| formula | case | theory | ionisation energy [eV] |
|---|---|---|---|
| Ge2Bi2S5 | sheet, on the lattice of Ge2Bi2Se5 | r²SCAN | 6.06 |